DFT results

Formula	System	Method	Remark	Result
a-InGaO (In:Ga = 3:1)	O atom (bonded to 2 In and 2 Ga; 3.40 Å from the defect) at interstitial H (charge -1; as a hydroxyl; nearest metals Ga at 2.7 Å, Ga at 2.7 Å, In at 2.8 Å, In at 2.8 Å and Ga at 3.2 Å)	HSE06 on r2SCAN geometries	such values missed their lab check; a learned potential made the glass; metals trap two of the electrons, and in HSE06 such forms are almost never as stable as charge +1; includes a lasting rearrangement of the glass	quadrupole coupling C_Q of ¹⁷O -3.04 MHz
amorphous In-Ga-Zn oxide (In:Ga:Zn = 2:3:1)	O atom (bonded to 2 Ga and 1 Zn; 1.67 Å from the defect) at interstitial H (charge +1; as a hydroxyl; nearest metals Ga at 2.5 Å, Ga at 2.6 Å, Ga at 2.6 Å, Zn at 2.7 Å and In at 2.8 Å)	HSE06 on r2SCAN geometries	such values missed their lab check; a learned potential made the glass; the sign means little, as η is near 1	quadrupole coupling C_Q of ¹⁷O -4.61 MHz
a-InGaZnO (In:Ga:Zn = 1:3:2)	O atom (bonded to 1 In, 1 Ga and 1 Zn at 1.84 to 2.12 Å), defect-free, quenched sample 8	HSE06 on r2SCAN geometries	such values missed their lab check; a learned potential made the glass	quadrupole coupling C_Q of ¹⁷O 4.00 MHz
a-InZnO (In:Zn = 2:1)	O atom (bonded to 3 In and 1 Zn; 3.51 Å from the defect) at interstitial H (charge -1; as a hydroxyl; nearest metals In at 2.4 Å, In at 2.5 Å, Zn at 2.6 Å, In at 2.7 Å and In at 2.8 Å)	LAK on r2SCAN geometries	such values missed their lab check; a learned potential made the glass; it may ionize in a larger cell; metals trap two of the electrons, and in HSE06 such forms are almost never as stable as charge +1; includes a lasting rearrangement of the glass	quadrupole coupling C_Q of ¹⁷O 1.30 MHz
a-GaZnO (Ga:Zn = 2:1)	O atom (bonded to 1 Ga and 2 Zn at 1.82 to 1.91 Å) (the lower in coupling of 2 such), defect-free, quenched sample 4	HSE06 on r2SCAN geometries	such values missed their lab check; a learned potential made the glass	quadrupole coupling C_Q of ¹⁷O 4.82 MHz
a-InZnO (In:Zn = 1:3)	O atom (bonded to 2 In and 1 Zn; to 3 In without the defect; 2.20 Å from the defect) at an O vacancy holding one H (charge +1; as H on metal; the missing O was bonded to 1 In and 3 Zn; nearest metals In at 1.8 Å, Zn at 2.1 Å, Zn at 2.2 Å, Zn at 2.2 Å and In at 3.3 Å)	HSE06 on r2SCAN geometries	such values missed their lab check; a learned potential made the glass	quadrupole coupling C_Q of ¹⁷O 3.72 MHz
a-InGaZnO (In:Ga:Zn = 2:1:2)	O atom (bonded to 2 In and 2 Zn; 3.07 Å from the defect) at an O vacancy holding one H (charge -1; as H on metal; the missing O was bonded to 1 Ga and 3 Zn; nearest metals Zn at 1.7 Å, Ga at 2.1 Å, Zn at 2.5 Å, Zn at 2.8 Å and In at 2.8 Å)	LAK on r2SCAN geometries	such values missed their lab check; a learned potential made the glass; it may ionize in a larger cell; metals trap two of the electrons, and in HSE06 such forms are almost never as stable as charge +1	quadrupole coupling C_Q of ¹⁷O 3.45 MHz
a-GaZnO (Ga:Zn = 5:1)	O atom (bonded to 3 Ga; to 3 Ga and 1 Zn without the defect; 2.86 Å from the defect) at an O vacancy holding one H (charge +1; as H on metal; the missing O was bonded to 3 Ga; nearest metals Ga at 1.8 Å, Ga at 1.8 Å, Ga at 2.0 Å, Zn at 2.9 Å and Ga at 3.0 Å)	DFT-r2SCAN	such values missed their lab check; a learned potential made the glass	quadrupole coupling C_Q of ¹⁷O 4.78 MHz; field-gradient asymmetry η 0.27
amorphous In-Ga-Zn oxide (In:Ga:Zn = 3:1:1)	O atom (bonded to 2 In and 1 Zn; to 2 In, 1 Ga and 1 Zn without the defect; 2.67 Å from the defect) at an O vacancy holding two H (charge +2; as one H on metal and a hydroxyl; the missing O was bonded to 2 In and 1 Ga; nearest metals Ga at 1.7 Å, In at 2.3 Å, In at 2.9 Å, In at 3.3 Å and Zn at 3.4 Å)	DFT-r2SCAN	such values missed their lab check; a learned potential made the glass; includes a lasting rearrangement of the glass	quadrupole coupling C_Q of ¹⁷O 3.89 MHz; field-gradient asymmetry η 0.46
amorphous In-Ga oxide (In:Ga = 2:1)	O atom (bonded to 3 In and 1 Ga; 3.88 Å from the defect) at interstitial H (charge -1; as a hydroxyl; nearest metals Ga at 2.3 Å, In at 2.4 Å, In at 2.5 Å, In at 2.7 Å and In at 2.8 Å)	LAK on r2SCAN geometries	such values missed their lab check; a learned potential made the glass; it may ionize in a larger cell; metals trap two of the electrons, and in HSE06 such forms are almost never as stable as charge +1	quadrupole coupling C_Q of ¹⁷O 2.05 MHz
a-InZnO (In:Zn = 1:1)	O atom (bonded to 1 In and 2 Zn; to 2 In and 2 Zn without the defect; 2.67 Å from the defect) at an O vacancy holding two H (charge 0; as two H on metals; the missing O was bonded to 3 In and 1 Zn; nearest metals Zn at 1.9 Å, In at 2.1 Å, In at 2.2 Å, In at 2.8 Å and In at 3.0 Å)	DFT-r2SCAN	such values missed their lab check; a learned potential made the glass	quadrupole coupling C_Q of ¹⁷O 5.17 MHz; field-gradient asymmetry η 0.31
a-InGaO (In:Ga = 1:2)	O atom (bonded to 3 Ga at 1.85 to 1.96 Å) (the lower in coupling of 2 such), defect-free, quenched sample 4	HSE06 on r2SCAN geometries	such values missed their lab check; a learned potential made the glass	quadrupole coupling C_Q of ¹⁷O 5.50 MHz
amorphous In-Ga-Zn oxide (In:Ga:Zn = 1:4:1)	O atom (of a hydroxyl; neighbours Ga at 1.87 Å (which has 4 O), In at 2.25 Å (6 O); H at 0.971 Å; 0.97 Å from the defect) at interstitial H (charge +1; as a hydroxyl; nearest metals Ga at 2.3 Å, In at 2.8 Å, Ga at 3.0 Å, Zn at 3.1 Å and Ga at 3.2 Å)	HSE06 on r2SCAN geometries	such values missed their lab check; a learned potential made the glass; includes a lasting rearrangement of the glass	quadrupole coupling C_Q of ¹⁷O 7.89 MHz; field-gradient asymmetry η 0.62
a-GaZnO (Ga:Zn = 1:2)	O atom (bonded to 1 Ga and 2 Zn; 3.76 Å from the defect) at an O vacancy holding one H (charge +1; as H on metal; the missing O was bonded to 1 Ga and 2 Zn; nearest metals Ga at 1.7 Å, Zn at 1.9 Å, Zn at 3.3 Å, Zn at 3.3 Å and Ga at 3.3 Å)	HSE06 on r2SCAN geometries	such values missed their lab check; a learned potential made the glass	quadrupole coupling C_Q of ¹⁷O 5.14 MHz
a-InZnO (In:Zn = 5:1)	O atom (bonded to 4 In; 3.35 Å from the defect) at interstitial H (charge -1; as H on metal; nearest metals In at 1.8 Å, In at 1.9 Å, In at 3.0 Å, In at 3.5 Å and Zn at 3.6 Å)	HSE06 on r2SCAN geometries	such values missed their lab check; a learned potential made the glass; usually not the lowest form at this charge	quadrupole coupling C_Q of ¹⁷O 1.33 MHz
a-InGaZnO (In:Ga:Zn = 3:1:2)	O atom (bonded to 3 In and 1 Zn; 2.75 Å from the defect) at an O vacancy holding two H (charge 0; as two H on metals; the missing O was bonded to 4 In; nearest metals In at 2.1 Å, In at 2.2 Å, In at 2.5 Å, In at 2.5 Å and Ga at 3.6 Å)	LAK on r2SCAN geometries	such values missed their lab check; a learned potential made the glass	quadrupole coupling C_Q of ¹⁷O -1.96 MHz